First-principles data

| compound | space group | case | functional | remark | result |
|---|---|---|---|---|---|
| AsNO | Cc, #9 | - | DFT (PBEsol) | doubtful | harmonic average of the effective mass of holes over crystal directions 2.096 m0 |
| Cr$_2$NiSn$_3$ | Cmmm, #65 | - | r2SCAN meta-GGA | - | density of states within about 0.2 eV of the Fermi energy 0.457 states/eV per atom; maximum atom-resolved spin moment 3.218 μB |
| Zr6RuRh | I4/mmm | -3.6% biaxial strain in the (001) plane | r2SCAN meta-GGA | - | average volume per atom 20 Å^3/atom |
| Ta$_2$Mo$_5$ | R$\bar{3}$m, #166 | - | DFT-LDA | - | density of states within about 0.2 eV of the Fermi energy 0.476 states/eV per atom |